Simulation summary

## asymmetric 40.5° grain boundary (5 -14 3)/(-5 -13 6) (Σ23) in CsCl-type ScAl
DFT (PBEsol) results
remark: not checked against measurements; may depend on the cell's size
excess energy of the grain boundary per unit area: 0.77 J/m2

## rock-salt ZrN Σ17 (223)[1-10] symmetric tilt grain boundary
RPBE results
remark: not checked against measurements
excess energy of the grain boundary per unit area: 1.851 J/m2

## Σ5 (310)[001] symmetric tilt grain boundary in fluorite NiSi2
RPBE results
remark: not checked against measurements
excess energy of the grain boundary per unit area: 0.690 J/m2

## Σ21 (4-21)[11-2] symmetric tilt grain boundary in rock-salt MgO
DFT (PBEsol) results
remark: not checked against measurements
excess energy of the grain boundary per unit area: 2.254 J/m2

## bcc Mo Σ11[1-10](113) symmetric tilt GB
RPBE results
remark: the same calculation in r2SCAN missed its lab check
excess energy of the grain boundary per unit area: 1.803 J/m2

## Σ11 (554)/(-1-18)[1-10] asymmetric tilt grain boundary in bcc Ta
DFT (PBEsol) results
remark: the same calculation in r2SCAN missed its lab check; may depend on the cell's size
excess energy of the grain boundary per unit area: 1.527 J/m2

## the Σ13 (31-40)[0001] symmetric tilt grain boundary in hcp Ti
DFT (PBEsol) results
remark: the same calculation in r2SCAN missed its lab check; a lower structure may exist; the boundary is a wide layer; the boundary was relaxed in a higher electronic state
excess energy of the grain boundary per unit area: 0.528 J/m2

## Σ19 (331)[1-10] symmetric tilt grain boundary in rock-salt TiN
DFT (PBEsol) results
remark: not checked against measurements
excess energy of the grain boundary per unit area: 2.397 J/m2

## Σ19 (331)[1-10] symmetric tilt grain boundary in fluorite CoSi2
DFT (r2SCAN) results
remark: not checked against measurements
excess energy of the grain boundary per unit area: 0.903 J/m2
area-normalised excess volume: 0.10 Å

## the Σ9 (11 11 -1)/(-1-11)[1-10] asymmetric tilt grain boundary in fcc Al
DFT (PBEsol) results
remark: the same calculation in r2SCAN missed its lab check
excess energy of the grain boundary per unit area: 0.536 J/m2

## fcc Ir grain boundary (Σ11, asymmetric tilt, planes (995)/(-3 -3 13), rotation axis [1-10])
DFT (PBEsol) results
remark: the same calculation in r2SCAN missed its lab check
excess energy of the grain boundary per unit area: 1.459 J/m2

## Σ27 (552)[1-10] symmetric tilt grain boundary in CsCl-type NiAl
DFT (r2SCAN) results
remark: not checked against measurements
excess energy of the grain boundary per unit area: 1.394 J/m2
area-normalised excess volume: 0.32 Å

## the Σ15 (5-12)[11-2] symmetric tilt grain boundary in bcc Nb
DFT (PBEsol) results
remark: the same calculation in r2SCAN missed its lab check
excess energy of the grain boundary per unit area: 1.320 J/m2

## (012) twin boundary in m-ZrO2
hybrid DFT (HSE06) results
remark: not checked against measurements; a lower structure may exist; may depend on the cell's size
excess energy of the grain boundary per unit area: 1.469 J/m2

## the Σ77 (8-23)[11-2] symmetric tilt grain boundary in bcc W
DFT (r2SCAN) results
remark: this method missed its lab check
excess energy of the grain boundary per unit area: 2.844 J/m2
area-normalised excess volume: 0.32 Å

## Σ5 (001) twist grain boundary in fcc Ag
RPBE results
remark: the same calculation in r2SCAN missed its lab check
excess energy of the grain boundary per unit area: 0.362 J/m2

## CsCl-type IrAl Σ13 (320)[001] symmetric tilt grain boundary
DFT (PBEsol) results
remark: not checked against measurements
excess energy of the grain boundary per unit area: 1.536 J/m2

## the Σ9 (552)/(-1-12)[1-10] asymmetric tilt grain boundary in CsCl-type RhAl
RPBE results
remark: not checked against measurements
excess energy of the grain boundary per unit area: 1.423 J/m2

## (-9 3 4)/(7 -1 -16) asymmetric GB (θ = 59°) of WSi2 (C11b)
RPBE results
remark: not checked against measurements; a lower structure may exist
excess energy of the grain boundary per unit area: 2.16 J/m2

## Σ75 (7-51)[11-2] symmetric tilt grain boundary in fcc Au
DFT (r2SCAN) results
remark: this method missed its lab check; may include another fault beside the boundary; a lower structure may exist; may depend on the cell's size; the boundary is a wide layer
excess energy of the grain boundary per unit area: 0.351 J/m2
area-normalised excess volume: 0.26 Å

## asymmetric 35.4° grain boundary (1 -4 1)/(-11 -4 5) (Σ27) in L12 Al3Sc
DFT (PBEsol) results
remark: not checked against measurements
excess energy of the grain boundary per unit area: 1.16 J/m2

## 94° asymmetrical (-1 -2 1)/(-3 -2 5) grain boundary of TiSi (FeB structure)
RPBE results
remark: not checked against measurements
excess energy of the grain boundary per unit area: 1.36 J/m2

## the Σ3 (111)[1-10] symmetric tilt grain boundary in fcc Rh
RPBE results
remark: the same calculation in r2SCAN missed its lab check; sensitive to the k-points
excess energy of the grain boundary per unit area: 0.107 J/m2

## the (30-35) twin boundary in WC-type TaN
DFT (PBEsol) results
remark: not checked against measurements; a lower structure may exist
excess energy of the grain boundary per unit area: 2.240 J/m2

## [1-100]-tilt (11-22) symmetric grain boundary in hexagonal close-packed osmium
RPBE results
remark: the same calculation in r2SCAN missed its lab check
excess energy of the grain boundary per unit area: 0.831 J/m2

## (21-34) twin boundary of hexagonal close-packed Ru
RPBE results
remark: the same calculation in r2SCAN missed its lab check
excess energy of the grain boundary per unit area: 1.833 J/m2

## (102)[010] symmetric tilt GB in C11b-structured MoSi2
RPBE results
remark: not checked against measurements; a lower structure may exist
excess energy of the grain boundary per unit area: 1.848 J/m2

## asymmetric 45.0° grain boundary (4 -4 1)/(-1 -14 10) (Σ99) in fcc Cu
DFT (r2SCAN) results
remark: not checked against measurements
excess energy of the grain boundary per unit area: 1 J/m2

## Σ17 (334) symmetric tilt GB about [1-10] in CsCl-type RuAl
DFT (PBEsol) results
remark: not checked against measurements
excess energy of the grain boundary per unit area: 1.637 J/m2

## (33-61) twin grain boundary in WC-structured MoP
DFT (r2SCAN) results
remark: not checked against measurements
excess energy of the grain boundary per unit area: 1.977 J/m2
area-normalised excess volume: 0.30 Å

## (323) twin boundary in θ-CuAl2
RPBE results
remark: not checked against measurements; sensitive to the k-points
excess energy of the grain boundary per unit area: 0.332 J/m2

## asymmetric 77° grain boundary (3 -1 0)/(1 1 0) in δ-Ni2Si
DFT (PBEsol) results
remark: not checked against measurements; may depend on the cell's size
excess energy of the grain boundary per unit area: 0.98 J/m2